First-principles data

According to transition-state theory on r2SCAN+rVV10 (no better than guessing on published processes), the initial uptake of bis(ethylcyclopentadienyl)ruthenium after the inhibitor benzenethiol (100 Pa; a layer with a one-molecule gap in each cell wherever it stays) on pristine Cu(111) against a methylated amorphous SiO$_2$ model of SiOCH bearing 2.8 Si-CH$_3$ and 1.4 OH groups per nm² (precursor at 10 Pa) (remark: this method missed its lab check on sticking probabilities; first steps on ideal surfaces, not a film's selectivity; one patch of a glass that a learned potential made; the slab may have a lower form; this approach missed its lab check on selectivity; uptake on Cu(111) may be too high; uptake on SiOCH may be too high) has a log10 of the uptake rate on Cu(111) over that on SiOCH (250 °C) of -5.1 and a log10 of the uptake rate on Cu(111) over that on SiOCH (350 °C) of -5.0.